Simulation summary

At the DFT-LDA level, I substituting for Te (next to 3 W) in TaWSe2Te2 in P3m1 (25% I) shows a mean density of states in a window of roughly ±0.4 eV centred on EF of 0.631 states/eV per atom. At the HSE06@PBE level, Mg5O7Zn2(001) surface in C2/m (13.2 Å film) shows a calculated minimum direct band gap of 4.388 eV. At the HSE06@PBE level, Si in C2/m shows a calculated minimum direct band gap of 1.100 eV. Experimentally, Si (phase not stated) has a smallest direct gap of 3.4 eV (4.2 K, at the Γ point). According to DFT (PBEsol), a 2D slab of Ga4S2SeTe (remark: doubtful) has an IP of 5.45 eV. According to DFT-LDA, AlN4Sc3(11-20) surface in R-3m (7.8 Å film) has an EA of 3.54 eV. At the DFT-LDA level, Cd2STe2Zn(010) surface in Cm (6.6 Å film) (remark: doubtful: it includes the strain energy of another functional's geometry) shows a surface formation energy of 0.41 J/m2. At the DFT (PBEsol) level, PtS4Sn in Imma shows a length of lattice vector a of 7.107 Å, a b lattice parameter of 7.313 Å and a c of 10.10 Å. According to PET-OMat-S (machine-learned potential), AsBiInSb in R3m has a mean atomic volume of 28.4 A^3/atom. At the DFT (PBEsol) level, Ba2NbO6Ti in P4/mmm shows a length of lattice vector a of 4.034 Å and a c of 8.056 Å. At the DFT (PBE) level, As2Ga3P(100) surface in Imm2 (5.9 Å film) shows a calculated VBM–CBM gap of 0.28 eV. According to WC, SiWZr in Ima2 (remark: doubtful: it includes the strain energy of another functional's geometry) has a formation energy per atom of -0.45 eV atom⁻¹. According to rSCAN, NaLiTa2O6 in R3 (remark: doubtful: it includes the strain energy of another functional's geometry) has a formation energy per atom of -2.90 eV atom⁻¹. According to GFN1-xTB (tight binding), Al2As2InP in P3m1 has a mean atomic volume of 23.0 A^3/atom. According to PBE+D4, Al4Ga2S3Se9Tl6 in Cm (remark: doubtful: it includes the strain energy of another functional's geometry) has a formation energy per atom of -0.36 eV atom⁻¹. According to r2SCAN meta-GGA, AsNi2P(010) surface in C2/m (7.0 Å film) has a mean density of states in a window of roughly ±0.2 eV centred on EF of 0.435 states/eV per atom. At the PBE+D3 level, rock-salt InN(001) surface (7.1 Å film) (remark: doubtful) shows a mean density of states in a window of roughly ±0.2 eV centred on EF of 0.149 states/eV per atom. According to rev-vdW-DF2, a 2D slab of BiNbO6Sn2 in R3 (2 layers) has a reciprocal of the direction-averaged inverse hole effective mass of 0.741 m₀. According to PBE+D3(BJ), a sheet of Ta2SSe3 in Pm (1 layer) has a cleavage energy of 0.56 J/m2. According to SCAN, a 2D slab of Ge3MgO4 has a formation energy per atom of -1.43 eV atom⁻¹. At the DFT (PBEsol) level, AlInO3 in R3c shows a density ρ of 6.177 g/cm^3, an average nearest-neighbor distance of 1.934 Å, a length of lattice vector a of 5.147 Å, a c of 13.34 Å and an average distance from Al to its 6 nearest neighbors of 1.939 Å. At the DFT (PBE) level, Te substituting for As in InAl3AsPSb2 in Pmm2 (1 in 4) shows a substitution energy of 0.74 eV. According to HSE06 hybrid DFT, 2H-CSi(10-10) surface in P6_3mc (10.7 Å film, hydrogen-capped) has a calculated VBM–CBM gap of 3.72 eV. In experiments on bulk CSi (2H, P63mc), the band gap is 3.3 eV (indirect). At the SevenNet-0 (machine-learned potential) level, a Hf atom occupying a Li lattice site in Ga3Li in Pm-3m (1 in 8) shows a substitution energy of -0.64 eV. At the DFT (PBEsol) level, a Zr atom occupying a Ti lattice site (site 3 of 3) in Al9Nb3Ti4 in P4/mmm (1 in 8) shows a substitution energy of -0.15 eV.